Computed values

kesterite Cu₂ZnGeTe₄, neutral point defect v_Te, Te-rich conditions | HSE06 | E_f: 1.80 eV
AuInSe₂ (I4̄2m, no. 121), neutral point defect v_In, In-rich conditions | r2SCAN+rVV10 | E_f: 3.97 eV